Simulation summary

With r2SCAN, we obtain for Pt2CuAl (space group I4/mmm) a formation energy of -0.76 eV/atom. Calculations on WRuSi (space group Pnma) with r2SCAN yield a magnetic moment of 0.00 μB/atom. Calculations on the (311) surface of Sr4Nb5O15 (space group C2/m) with r2SCAN yield a surface energy of 1.33 J/m2. With r2SCAN, we obtain for TlYbZnCl7 (space group P-1) (remark: the magnetic order is undecided) a largest atomic moment of 0.87 μB, a magnetisation of 0.02 T and a lead of parallel spins over the best other order of -2 meV per magnetic atom. Calculations on Fe6GaAl5 (space group Cmmm) with r2SCAN yield a largest atomic moment of 2.49 μB, a magnetisation of 0.00 T, a size of the spin polarisation at Fermi level of 0.00 % and a lead of parallel spins over the best other order of -121 meV per magnetic atom. With r2SCAN, we obtain for the (11-20) surface of ScZrTa3Os5 (space group R3m) a work function of 4.52 eV. Calculations on CrMoF7 (space group P-1) with r2SCAN+U+rVV10 yield a volume of 12.5 Å³/atom. With r2SCAN, we obtain for Nb2V5MnSiB4 (space group I4cm) a magnetic moment of 0.00 μB/atom. Calculations on ZrCoPd2 (space group P4/mmm) with r2SCAN (remark: the magnetic order is undecided) yield a largest atomic moment of 1.73 μB, a magnetisation of 0.16 T, a size of the spin polarisation at Fermi level of 76 % and a lead of parallel spins over the best other order of 0.0 meV per magnetic atom. Calculations on Ba3Cu2Ga (space group C2/m) with r2SCAN yield a formation energy of -0.17 eV/atom. With r2SCAN+rVV10, we obtain for the aluminum thiophosphate(011) surface (space group I222) an ionization potential of 6.45 eV. With HSE06, we obtain for SrTcO3 (space group Cmc2_1) a formation energy of -2.26 eV/atom.